DFT results

Q: What does HSE06 give for a nanosheet of iodine (remark: doubtful: this k-mesh is coarse for a metal)?
A: The vacuum work function is 5.4 eV.

Q: What does PBE+D3(BJ) give for a sheet of NbPt2Se3S3 (remark: doubtful)?
A: The vacuum work function is 5.4 eV.

Q: What does HSE06 give for a nanosheet of F2Na (remark: doubtful: this k-mesh is coarse for a metal)?
A: The vacuum work function is 6.8 eV.

Task: estimate the r²SCAN result for a nanosheet of vanadium diselenide (cell parameters taken from VS2).
Answer: vacuum work function 5.0 eV